DFT results

Within r²SCAN, an O atom (bonded to 1 Ga and 2 Zn; 3.39 Å from the defect) at interstitial H (charge +1; as a hydroxyl; nearest metals Ga at 2.4 Å, Ga at 2.5 Å, Zn at 2.7 Å, Ga at 3.0 Å and Ga at 3.1 Å) in InGaZnO4 with an amorphous structure (remark: such values missed their lab check; a learned potential made the glass) is found to have a ¹⁷O quadrupole coupling C_Q (eQV_zz/h) of 5.49 MHz and an EFG asymmetry parameter η of 0.56.